r²SCAN gives a Sr2CaTi3Pd6Sb6(10-12) slab (P3m1, trigonal) a surface energy of 1.05 J/m2.